{"compound": "adsorbate-free Cu (100) facet", "system": "surface Cu atom (bonded to 8 Cu, and to N of the adsorbate; 0.1 Å above the adsorbate-free surface's top heavy atom; one of 2 alike) beside the adsorbed product of the step NH3 → NH2* + H* (NH3 dissociates at a bond to H), at a coverage of 0.99/nm²", "method": "r²SCAN+rVV10", "remark": "the product may have lower forms", "shortest Cu-Cu bond distance [Å]": 2.49, "max. Cu-Cu bond distance [Å]": 2.62, "surface–adsorbate Cu–N bond length [Å]": 1.95}